1. EuBiO2Br2 (P4mm): PBEsol with Hubbard-I f levels calculated band gap in the Hubbard-I approximation (zero or set by a 4f level) 2.5 eV